DFT results

A surface Al atom (bonded to 4 N; 2.4 Å below the surface's top heavy atom; one of 6 alike) of AlN(10-10), with one F on each top Al and one H on each top N was studied in r2SCAN+rVV10, where its min. Al-N bond distance equals 1.88 Å and its longest Al-N bond distance equals 1.89 Å.